DFT results

compound; space group; case; method; remark; Hf-177 isotropic HFCC [MHz]; ¹⁷⁷Hf dipolar HFC A_dip (A∥ = A_iso + 2A_dip) [MHz]
ordered Hf0.5Zr0.5O2; Pc, No. 7; silicon-on-hafnium substitution adjacent to a tungsten-on-hafnium substitution (Si_Hf–W_Hf), polar orthorhombic phase, Hf and Zr in alternate (001) planes, charge +1, spin 1/2, about C1 symmetry, nucleus: Hf with 7 O at 2.02 to 2.29 Å, 3.75 Å from the atom with the most spin; DD-PBE0 on HSE06 geometries; "hardly checked against measurements for such a metal; the isotropic part lacks core polarization"; 4.52; 0.45